First-principles data

At the r²SCAN level, an O atom (neighbours In at 2.16 Å (which has 4 O), In at 2.31 Å (6 O), In at 2.33 Å (5 O), In at 2.59 Å (5 O), In at 2.62 Å (5 O); 2.99 Å from the defect) at an O vacancy (charge +1; the missing O was bonded to 3 In; nearest metals In at 2.2 Å, In at 2.3 Å, In at 2.8 Å, Zn at 3.6 Å and In at 3.7 Å) in amorphous In-Ga-Zn oxide (In:Ga:Zn = 10:1:1) (remark: not checked against measurements; a learned potential made the glass; it may ionize in a larger cell; this form is never the stable one in HSE06) shows a ¹⁷O isotropic hyperfine coupling constant of -77.0 MHz, an oxygen-17 principal hyperfine parameter A of smallest magnitude of -62.0 MHz, an intermediate-magnitude principal value of the ¹⁷O hyperfine tensor of -62.0 MHz and an oxygen-17 principal hyperfine parameter A of largest magnitude of -108 MHz.
At the LAK on r2SCAN geometries level, an O atom (neighbours In at 2.16 Å (which has 6 O), In at 2.20 Å (4 O), In at 2.30 Å (6 O), In at 2.32 Å (6 O); 3.62 Å from the defect) at an O vacancy holding one H (charge 0; as H on metal; the missing O was bonded to 3 In and 1 Zn; nearest metals In at 2.0 Å, In at 2.1 Å, In at 2.4 Å, Zn at 2.5 Å and Zn at 3.5 Å) in amorphous InGaZnO_x (In/Ga/Zn molar ratio 2/1/1) (remark: not checked against measurements; a learned potential made the glass; it may ionize in a larger cell; this form is never the stable one in HSE06) shows a ¹⁷O isotropic hyperfine coupling constant of -73.9 MHz, an oxygen-17 principal hyperfine parameter A of smallest magnitude of -63.5 MHz, an intermediate-magnitude principal value of the ¹⁷O hyperfine tensor of -64.0 MHz and an oxygen-17 principal hyperfine parameter A of largest magnitude of -94.3 MHz.
According to HSE06 on r2SCAN geometries, an O atom (neighbours Zn at 1.91 Å (which has 3 O), In at 2.14 Å (6 O), In at 2.20 Å (6 O); 2.99 Å from the defect) at an O vacancy holding one H (charge 0; as H on metal; the missing O was bonded to 1 In, 1 Ga and 1 Zn; nearest metals Zn at 1.7 Å, Ga at 1.8 Å, In at 2.3 Å, Zn at 3.4 Å and Zn at 3.5 Å) in amorphous InGaZnO_x (In/Ga/Zn molar ratio 5/1/6) (remark: not checked against measurements; a learned potential made the glass; it may ionize in a larger cell; this form is never the stable one in HSE06) has a ¹⁷O isotropic hyperfine coupling constant of -47.8 MHz, an oxygen-17 principal hyperfine parameter A of smallest magnitude of -36.1 MHz, an intermediate-magnitude principal value of the ¹⁷O hyperfine tensor of -36.3 MHz and an oxygen-17 principal hyperfine parameter A of largest magnitude of -70.9 MHz.
At the LAK on r2SCAN geometries level, an O atom (neighbours Ga at 1.85 Å (which has 3 O), In at 2.23 Å (5 O), In at 2.27 Å (6 O); 3.12 Å from the defect) at an O vacancy with one H 2.6 Å away (charge 0; as H on metal; the missing O was bonded to 2 In and 1 Ga; the metals nearest to the vacant site are Ga at 1.9 Å, In at 2.3 Å, In at 2.3 Å, Ga at 3.0 Å and In at 3.4 Å) in amorphous oxide of In and Ga in the atomic ratio 3:1 (remark: not checked against measurements; a learned potential made the glass; this form is never the stable one in HSE06) shows a ¹⁷O isotropic hyperfine coupling constant of -49.9 MHz, an oxygen-17 principal hyperfine parameter A of smallest magnitude of -35.3 MHz, an intermediate-magnitude principal value of the ¹⁷O hyperfine tensor of -36.1 MHz and an oxygen-17 principal hyperfine parameter A of largest magnitude of -78.4 MHz.
At the r²SCAN level, an O atom (neighbours Ga at 1.89 Å (which has 5 O), In at 2.14 Å (6 O), In at 2.24 Å (4 O), In at 2.28 Å (6 O); 2.93 Å from the defect) at an O vacancy holding one H (charge 0; as H on metal; the missing O was bonded to 2 In and 1 Zn; nearest metals In at 1.9 Å, In at 2.1 Å, Zn at 2.1 Å, Ga at 3.3 Å and Zn at 3.4 Å) in a-InGaZnO₄ cooled at a rate of 3 × 10¹² K/s (remark: not checked against measurements; a learned potential made the glass; it may ionize in a larger cell; this form is never the stable one in HSE06) shows a ¹⁷O isotropic hyperfine coupling constant of -60.2 MHz, an oxygen-17 principal hyperfine parameter A of smallest magnitude of -54.2 MHz, an intermediate-magnitude principal value of the ¹⁷O hyperfine tensor of -54.3 MHz and an oxygen-17 principal hyperfine parameter A of largest magnitude of -72.2 MHz.
According to LAK on r2SCAN geometries, an O atom (neighbours Ga at 1.82 Å (which has 4 O), Ga at 1.83 Å (3 O), In at 2.22 Å (6 O); 4.03 Å from the defect) at an O vacancy holding one H (charge 0; as H on metal; the missing O was bonded to 3 In; nearest metals In at 2.0 Å, In at 2.1 Å, Ga at 2.4 Å, In at 2.6 Å and Ga at 3.1 Å) in amorphous InGaZnO_x (In/Ga/Zn molar ratio 2/3/1) (remark: not checked against measurements; a learned potential made the glass; it may ionize in a larger cell; this form is never the stable one in HSE06) has a ¹⁷O isotropic hyperfine coupling constant of -49.5 MHz, an oxygen-17 principal hyperfine parameter A of smallest magnitude of -37.2 MHz, an intermediate-magnitude principal value of the ¹⁷O hyperfine tensor of -37.3 MHz and an oxygen-17 principal hyperfine parameter A of largest magnitude of -74.2 MHz.
According to r²SCAN, an O atom (neighbours Zn at 1.89 Å (which has 3 O), Zn at 1.99 Å (4 O), In at 2.22 Å (4 O), In at 2.35 Å (6 O); 2.11 Å from the defect) at an O vacancy with one H 3.6 Å away (charge 0; as H on metal; the missing O was bonded to 2 In and 2 Zn; the metals nearest to the vacant site are In at 1.9 Å, In at 2.2 Å, Zn at 2.3 Å, Zn at 2.5 Å and In at 3.5 Å) in amorphous InGaZnO_x (In/Ga/Zn molar ratio 1/1/4) (remark: not checked against measurements; a learned potential made the glass; it may ionize in a larger cell; this form is never the stable one in HSE06) has a ¹⁷O isotropic hyperfine coupling constant of -40.7 MHz, an oxygen-17 principal hyperfine parameter A of smallest magnitude of -28.7 MHz, an intermediate-magnitude principal value of the ¹⁷O hyperfine tensor of -28.8 MHz and an oxygen-17 principal hyperfine parameter A of largest magnitude of -64.6 MHz.
At the LAK on r2SCAN geometries level, an O atom (neighbours Ga at 1.86 Å (which has 4 O), Ga at 1.88 Å (4 O), Ga at 1.92 Å (2 O); 2.72 Å from the defect) at an O vacancy with one H 2.1 Å away (charge 0; as H on metal; the missing O was bonded to 2 Ga; the metals nearest to the vacant site are Ga at 1.2 Å, Ga at 2.2 Å, Ga at 3.2 Å, Ga at 3.5 Å and Ga at 3.5 Å) in amorphous Ga2O3 (remark: not checked against measurements; a learned potential made the glass; this form is never the stable one in HSE06) shows a ¹⁷O isotropic hyperfine coupling constant of -53.0 MHz, an oxygen-17 principal hyperfine parameter A of smallest magnitude of -47.4 MHz, an intermediate-magnitude principal value of the ¹⁷O hyperfine tensor of -47.7 MHz and an oxygen-17 principal hyperfine parameter A of largest magnitude of -64.0 MHz.
According to LAK on r2SCAN geometries, an O atom (neighbours Zn at 1.97 Å (which has 4 O), Zn at 1.98 Å (4 O), Zn at 2.02 Å (3 O), Zn at 2.05 Å (4 O); 3.86 Å from the defect) at an O vacancy holding one H (charge 0; as H on metal; the missing O was bonded to 1 Ga and 3 Zn; nearest metals Zn at 1.7 Å, Zn at 2.0 Å, Zn at 2.1 Å, Ga at 2.2 Å and Zn at 3.3 Å) in amorphous Ga-Zn oxide (Ga:Zn = 1:2) (remark: not checked against measurements; a learned potential made the glass; this form is never the stable one in HSE06) has a ¹⁷O isotropic hyperfine coupling constant of -32.7 MHz, an oxygen-17 principal hyperfine parameter A of smallest magnitude of -26.2 MHz, an intermediate-magnitude principal value of the ¹⁷O hyperfine tensor of -26.2 MHz and an oxygen-17 principal hyperfine parameter A of largest magnitude of -45.6 MHz.
According to LAK on r2SCAN geometries, an O atom (neighbours Ga at 1.86 Å (which has 4 O), In at 2.20 Å (6 O), In at 2.30 Å (3 O), In at 2.56 Å (6 O); 5.27 Å from the defect) at an O vacancy holding one H (charge 0; as H on metal; the missing O was bonded to 3 In and 1 Ga; nearest metals Ga at 2.1 Å, In at 2.5 Å, In at 2.7 Å, In at 3.2 Å and In at 3.2 Å) in amorphous oxide of In and Ga in the atomic ratio 1:1 (remark: not checked against measurements; a learned potential made the glass; this form is never the stable one in HSE06) has a ¹⁷O isotropic hyperfine coupling constant of -43.7 MHz, an oxygen-17 principal hyperfine parameter A of smallest magnitude of -34.5 MHz, an intermediate-magnitude principal value of the ¹⁷O hyperfine tensor of -34.7 MHz and an oxygen-17 principal hyperfine parameter A of largest magnitude of -61.9 MHz.
According to LAK on r2SCAN geometries, an O atom (neighbours Ga at 1.84 Å (which has 3 O), Ga at 1.85 Å (4 O), In at 2.21 Å (6 O); 2.74 Å from the defect) at an O vacancy (charge +1; the missing O was bonded to 1 In and 2 Ga; nearest metals Ga at 1.6 Å, In at 1.8 Å, Ga at 2.6 Å, Ga at 3.3 Å and In at 3.4 Å) in amorphous oxide of In and Ga in the atomic ratio 1:2 (remark: not checked against measurements; a learned potential made the glass; this form is never the stable one in HSE06) has a ¹⁷O isotropic hyperfine coupling constant of -37.9 MHz, an oxygen-17 principal hyperfine parameter A of smallest magnitude of -26.3 MHz, an intermediate-magnitude principal value of the ¹⁷O hyperfine tensor of -26.4 MHz and an oxygen-17 principal hyperfine parameter A of largest magnitude of -61.0 MHz.
At the LAK on r2SCAN geometries level, an O atom (neighbours Ga at 1.85 Å (which has 4 O), In at 2.13 Å (3 O), In at 2.14 Å (5 O); 3.47 Å from the defect) at an O vacancy holding one H (charge 0; as H on metal; the missing O was bonded to 2 In and 1 Ga; nearest metals Ga at 1.8 Å, In at 2.4 Å, In at 2.5 Å, Ga at 3.1 Å and Zn at 3.2 Å) in amorphous In-Ga-Zn oxide (In:Ga:Zn = 3:1:2) (remark: not checked against measurements; a learned potential made the glass; it may ionize in a larger cell; this form is never the stable one in HSE06) shows a ¹⁷O isotropic hyperfine coupling constant of -101 MHz, an oxygen-17 principal hyperfine parameter A of smallest magnitude of -92.0 MHz, an intermediate-magnitude principal value of the ¹⁷O hyperfine tensor of -92.0 MHz and an oxygen-17 principal hyperfine parameter A of largest magnitude of -119 MHz.